Simulation summary

Calculations on Bi2AgCs5 [R-3m] with r2SCAN + spin-orbit coupling yield a valence-band spin splitting of 0.00 meV, a VB spin-splitting coefficient α of 0.00 eV Å, a conduction band spin-splitting energy of 0.00 meV and a conduction band spin splitting parameter α_c of 0.00 eV Å.
With DFT (r2SCAN), we obtain for V3ZrS6 [P6322] a free-carrier plasma frequency of 0.53 eV, a square root of the mean-square Fermi velocity of 0.74 ×10⁵ m/s, a product of resistivity and mean free path of 145 ×10⁻¹⁶ Ω m², a smallest intraband plasma frequency of 0.48 eV, a highest plasma frequency ω_p in any direction of 0.60 eV and a resistivity scaling figure of merit ρλ for the best axis of 115 ×10⁻¹⁶ Ω m².
With r2SCAN+rVV10, we obtain for MgAgCl4 [P21/c] an average atomic basin volume of silver from Bader analysis of 16.3 Å³, an average atomic basin volume of magnesium from Bader analysis of 5.5 Å³ and an average atomic basin volume of chlorine from Bader analysis of 28.7 Å³.
Calculations on C6H5Ag2ClO5S [P21/c] with r2SCAN+rVV10 yield an electric field gradient (EFG) V_zz at sulfur nuclei of 1.42 ×10²¹ V/m², a (V_xx − V_yy)/V_zz at the S site of 0.95, a size of the S NMR quadrupolar coupling C_Q of 2.39 MHz, a frequency of the uppermost S NQR line of 1.36 MHz, an electric field gradient (EFG) V_zz at chlorine nuclei of 33.8 ×10²¹ V/m² and a (V_xx − V_yy)/V_zz at the Cl site of 0.11.
With r2SCAN+rVV10, we obtain for Pb2Cs2Te2Se [C2/m] a Cs 5p electron count per atom (filled states) of 6.0, a mean energy of the filled cesium 5p states measured from the valence band edge of -9.36 eV, a Pb 6s electron count per atom (filled states) of 1.9, a mean energy of the filled lead 6s states measured from the valence band edge of -8.07 eV, a Pb 6p electron count per atom (filled states) of 1.9 and a Te 5s electron count per atom (filled states) of 1.8.
With DFT (r2SCAN), we obtain for RhFe4Y2B4 [Fmmm] an Y 4d partial density of states at the Fermi level per eV per Y atom of 0.34, a Fe 3d partial density of states at the Fermi level per eV per Fe atom of 0.62, a Rh 4d partial density of states at the Fermi level per eV per Rh atom of 0.43 and a B 2p partial density of states at the Fermi level per eV per B atom of 0.11.
With r2SCAN+U shifted to the HSE06 gap, we obtain for VTi3O8 [C222] a long-wavelength refractive index of 2.25, an optical permittivity ε_opt of 5.05, a real part of the complex refractive index at 589 nm of 2.34, a long-wavelength birefringence of 0.180, an optical birefringence at 589 nm of 0.206 and a ν_d of 17.
Calculations on C15H11NO2S [P-1] with r2SCAN+rVV10 yield a N 2p electron count per atom (filled states) of 3.6, a mean energy of the filled nitrogen 2p states measured from the valence band edge of -5.59 eV, a S 3p electron count per atom (filled states) of 3.8 and a mean energy of the filled sulfur 3p states measured from the valence band edge of -2.28 eV.
Calculations on NiCuF5 [P-1] with r2SCAN+U yield a DOS at E_F of 0.16 per eV per atom.
With DFT (r2SCAN), we obtain for CoNiAl2 [P4/mmm] an average atomic basin volume of cobalt from Bader analysis of 18.2 Å³, an average atomic basin volume of nickel from Bader analysis of 17.4 Å³ and an average atomic basin volume of aluminum from Bader analysis of 5.4 Å³.
Calculations on Ba3Ge4 [Cmmm] with DFT (r2SCAN) yield an E_form of -0.68 eV per atom.
With DFT (r2SCAN), we obtain for Al3ZnMg3Ge2 [P-62m] a volume-specific absorption cross-section σ_abs/V of a small sphere in H₂O (400–700 nm) of 7.0 μm²/μm³ and a volume-specific absorption cross-section σ_abs/V of a small sphere in H₂O (700–1350 nm) of 3.5 μm²/μm³.